| Formula | Space group | System | Theory | Remark | Result |
|---|---|---|---|---|---|
| NbPtCu | No. 187 | (11-20) surface plane, 6.5 Å film | BEEF-vdW | - | theoretical band gap 0.00 eV |
| Sr2Ag4TeS3 | No. 38 | - | DFT-r2SCAN | - | m_e* 0.18 m₀ |
| Pt7Sn3 | No. 12 | - | DFT-PBEsol | - | lowest q = 0 optical phonon frequency ν_opt (minus sign if imaginary) 42.18 1/cm |
| MnIrCl6 | No. 5 | two-dimensional (2D) nanosheet, 2 layers | HLE17 | - | vacuum work function 8.52 eV |
| ZrCo4Ge6 | No. 121 | (100) surface plane, 9.2 Å film | DFT-r2SCAN | - | vacuum work function 4.51 eV |
| CoGa4Al | No. 140 | substitutional Sn on the Al site (Sn_{Al}), 1 in 4 | DFT-r2SCAN | - | electronic density of states near the Fermi level (within about 0.4 eV) 0.330 states/eV per atom |
| VO2 | Cmcm | (010) surface, 10.4 Å film | DFT-r2SCAN | - | surface formation energy 2.40 J m⁻² |
| Rb5Co2O4 | No. 2 | substitutional Ir on the Co site (Ir_{Co}) (3-fold site), 1 in 8 | DFT-HSE06 | doubtful: it includes the strain energy of another functional's geometry | energy of substitution 2.43 eV |
| Mo2SSe2Te | - | substitutional Br on the S site (Br_{S}) in a sheet, 25% Br | HSE12s | doubtful: the k-mesh, or the interpolation on it, may be too coarse | theoretical largest gap near E_F 0.888 eV; theoretical energy gap between occupied and unoccupied states 0.888 eV |
| beta′-Mg9Si5 | - | - | r2SCAN+rVV10 | doubtful: it includes the strain energy of another functional's geometry | enthalpy of formation -0.13 eV atom⁻¹ |
| FeSi-type RuSi | - | substitutional Te on the Si site (Te_{Si}), 1 in 16 | DFT-HSE06 | doubtful: it includes the strain energy of another functional's geometry | energy of substitution 3.72 eV |
| HfPt7 | No. 139 | (100) surface plane, 3.9 Å film | DFT-PBEsol | - | electronic density of states near the Fermi level (within about 0.2 eV) 1.277 states/eV per atom |
| L12 VCo3 | - | substitutional Cr on the vanadium site (Cr_{V}), 1 in 8 | DFT-r2SCAN | - | electronic density of states near the Fermi level (within about 0.4 eV) 0.824 states/eV per atom |
| Y2ZrZn3 | No. 164 | neutral Zr-on-Y antisite defect (Zr_{Y}), 36-atom cell, from the pure elements | MACE-MPA-0 (machine-learned potential) | - | E_form 0.24 eV |
| Ge3Si4 | R-3m | neutral Ge interstitial, 42-atom cell, Si-rich | DFT-HSE06 | doubtful: it includes the strain energy of another functional's geometry | E_form 3.99 eV |
| TaCuZn2 | P4mm | - | DFT-PBEsol | - | incompressibility 145 GPa |
| MgAlNO | No. 29 | substitutional Cu on the Mg site (Cu_{Mg}), 1 in 8 | DFT-HSE06 | - | theoretical largest gap near E_F 2.242 eV; theoretical energy gap between occupied and unoccupied states 2.242 eV; M_tot per cell 1 μ_B; largest atomic spin magnetic moment 0.679 μ_B |
| alpha-Cu2As2O7 | - | substitutional N on the O site (N_{O}) (site 1 of 4), 1 in 28 | DFT-PBEsol | not the ground state; doubtful | energy of substitution 3.53 eV |
| Hf2NbAl | No. 63 | neutral native Hf interstitial (Hf_{i}), 32-atom cell | SOGGA11 | - | electronic density of states near the Fermi level (within about 0.4 eV) 0.900 states/eV per atom |
| Fe4Al3Ge | No. 123 | substitutional Pb on the Al site (Pb_{Al}) (site 2 of 2), 1 in 12 | DFT-r2SCAN | doubtful: it relaxed to a cell whose proportions differ from the given one's by over 8% | electronic density of states near the Fermi level (within about 0.4 eV) 0.651 states/eV per atom; degree of spin polarisation around E_F -35.68 %; M_tot per cell 19.52 μ_B; largest atomic spin magnetic moment 2.631 μ_B |
| Ba2IrO4 | No. 139 | neutral Ir vacancy (V_{Ir}), 35-atom cell | mBEEF | - | electronic density of states near the Fermi level (within about 0.4 eV) 0.575 states/eV per atom |
| FePTe | No. 14 | (001) surface plane, 5.5 Å film | DFT-HSE06 | - | vacuum work function 4.53 eV |
| MgPtAu6 | No. 12 | neutral Mg vacancy (V_{Mg}), 32-atom cell | DFT-r2SCAN | - | avg. 1NN radial relaxation around the defect (+ outward, − inward) -0.034 angstrom; maximum host-atom displacement Δr_max 0.087 angstrom |
| Cs2MgSnS4 | No. 121 | - | GAM | - | average volume per atom 31.9 A^3/atom |
| NiZnGa | No. 47 | - | DFT-PBEsol | - | electronic density of states near the Fermi level (within about 0.4 eV) 0.380 states/eV per atom |
| RbSrCl2Br | No. 127 | (100) surface plane, 3.8 Å film | sX-LDA | - | theoretical band gap 4.76 eV |
| KBrF6 | R-3m | - | DFT-r2SCAN | - | average volume per atom 15.1 A^3/atom |
| hP12-WB2 | - | substitutional Ga on the W site (Ga_{W}), 1 in 16 | SOGGA11 | doubtful: it includes the strain energy of another functional's geometry | energy of substitution 2.67 eV |
| Ir4Rh5 | I4/mmm | - | r2SCAN+SOC | - | electronic density of states near the Fermi level (within about 0.2 eV) 0.994 states/eV per atom |
| In2Ga2STe5 | No. 8 | (010) surface plane, 8.3 Å film | HISS | - | electron affinity χ 3.85 eV |
| LaCeIr2Ga6 | Amm2 | - | PET-OMat-S (machine-learned potential) | - | enthalpy of formation -0.64 eV atom⁻¹ |
| GeSeTe | No. 11 | two-dimensional (2D) nanosheet, 1 layer | r2SCAN+rVV10 | - | valence band maximum below the vacuum level 4.61 eV |